Computed values

According to harmonic transition-state theory on rev-vdW-DF2, CH3C(C)C(C)CH3* → CH3C(C)CCH3* + C* on Ru(0001) (remark: this method missed its lab check on barriers) has a 200 °C forward rate constant, log10(k/s⁻¹) of -0.1, a 300 °C forward rate constant, log10(k/s⁻¹) of 2.2, a 400 °C forward rate constant, log10(k/s⁻¹) of 3.8 and a base-10 logarithm of the per-site reverse rate constant in s⁻¹ at 300 °C and unit coverages of 4.6. At the transition-state theory with Eckart tunneling on ωB97M-V//ωB97X-D3(BJ) level, the gas-phase formation of SiH2(CH3)2 and AlH2(CH3) from SiH(CH3)3 and AlH3 via ligand exchange (remark: not checked against measurements) shows a log₁₀[k_∞(100 °C)/(cm³ molec⁻¹ s⁻¹)] of -25.2, a log₁₀[k_∞(200 °C)/(cm³ molec⁻¹ s⁻¹)] of -22.8, a log₁₀[k_∞(300 °C)/(cm³ molec⁻¹ s⁻¹)] of -21.2 and a log₁₀[k_∞(400 °C)/(cm³ molec⁻¹ s⁻¹)] of -20.0. At the rev-vdW-DF2 level, the bond scission of adsorbed WO2Cl that gives WO2* and Cl* on tungsten (110) shows a W-Cl bond length in the transition state (breaking bond) of 3.02 Å, an abs(ν_imag) at the TS, rigid slab of 118 cm⁻¹, a q_ads(TS), net Bader charge of -1.85 e and a ZPE correction to E_a,fwd of -0.01 eV. According to rev-vdW-DF2, interstitial H in the subsurface of Si-terminated CoSi2(111) (the most weakly bound atom of an adsorbed layer of 10.1 H atoms/nm² (5 per cell), with the others left on the surface, most stable site up to 2.58 Å deep) (remark: this method missed its lab check on pure metals; the thin clean slab is slightly more stable with its upper planes slid) has an energy referenced to hydrogen adsorbed on the surface of 1.25 eV. According to ωB97X-D3(BJ), gaseous ZnMe(NCO)⁻ (doublet, anion of: (isocyanato)(methyl)zinc) has a distance from the zinc centre to a ligand carbon atom of 2.031 Å, a distance between Zn and N of 1.989 Å and a C–Zn–N angle of 118 degrees. At the HSE06 on r²SCAN+rVV10 geometries level, α-PbO2-type TiO2 with 1 N for O and 1 F for O in 8 formula units (lowest arrangement found, stress-free) (remark: the same calculation in r2SCAN+rVV10 missed its lab check; these methods wrongly put other TiO2 phases below rutile; the α-PbO2-type cell's phonons weren't tested) shows a relative phase energy E − E(rutile) of 8.2 meV per formula unit. According to r2SCAN, the substitutional-interstitial Al-C pair (Al on the Rh site) in rhodium metal (Rh) (Fm-3m, No. 225) (108-site supercell) (remark: not checked against measurements; only an order of magnitude, with no vibrational entropy) has a base-10 logarithm of the mass-action constant for pair formation at 100 °C (dilute solution, concentrations per host atom) of 2.6 and a base-10 logarithm of the mass-action constant for pair formation at 400 °C (dilute solution, concentrations per host atom) of 2.0. At the r²SCAN+rVV10 level, a surface Si atom (bonded to 3 N, and to Ru of the adsorbate; 0.1 Å below the adsorbate-free surface's top heavy atom) beside intact adsorbed RuCp2 on clean (0001) surface of β-Si3N4 (coverage 0.67 per nm²) (remark: the surface is metastable, as it has a lower form; partly dissociated, with a bond stretched by over 18%) shows a shortest Si–N bond of 1.72 Å, a longest Si–N bond length of 1.80 Å and a silicon–ruthenium bond distance to the adsorbate of 2.57 Å. According to HSE06, an O vacancy near the interface of amorphous SiO2 on amorphous InGaZnO4 (0.7 Å into the amorphous InGaZnO4 from interface 2, at a site bonded to 1 In + 1 Si + 1 Zn, Fermi level at the VBM of amorphous InGaZnO4, against O2 molecules) (remark: one site in one model; not checked against measurements) has an E_form(q = +1) of 1.92 eV and an E_form(q = 0) of 4.88 eV. According to transition-state theory on r²SCAN+rVV10, the reaction [C4H9O3P]H* + MoCl5 → [C4H9O3P]MoCl4* + HCl at a full inhibitor layer of butylphosphonic acid (bound by BuPO3H2 + OH* → PC4H10O3* + H2O; 3.4 per nm²) on amorphous SiO2 surface bearing 4.1 OH groups per nm² (1.45 nm² cell, gas at 10 Pa) (remark: not checked against measurements; a chelated product may be lower; an unconfirmed saddle; one patch of a glass that a learned potential made; the slab has a lower form; with estimated vibrations) has a log10 of the net rate per site in s⁻¹ at 250 °C, ignoring competing reactions of -0.5, a log10 of the net rate per site in s⁻¹ at 400 °C, ignoring competing reactions of -0.5 and a log10 of the net rate per site in s⁻¹ at 550 °C, ignoring competing reactions of -0.5. At the r2SCAN level, O at the Σ9 (221)[1-10] symmetric tilt grain boundary in fcc Cu (one solute atom per 0.77 nm²) (remark: only its sign was checked against measurements) shows an effect of solute on work of separation, per solute atom, Rice-Wang (positive = cohesion-enhancing, negative = embrittling), without solute rearrangement to other surface sites of -0.92 eV and a solute-induced change in work of separation, without solute migration to a more stable surface site of -0.19 J/m². At the LC-ωPBE-D3(BJ)/SMD//B3LYP-D4 level, the scission of the Si-N bond of Si(NHSiH3)2(OH)-NHSiH3 (a Si3N4 model cluster) by H2PO4⁻ in aqueous solution (3 further explicit waters, etchant at 1 mol/L, an alternative to the lowest path found, associative path) (remark: this method missed its lab check; ωB97M-V's Si-N barriers are far below those from measured etch rates) shows a Gibbs energy of activation at 25 °C taken as the largest increase from the reactants or any preceding minimum of 59.7 kJ mol⁻¹.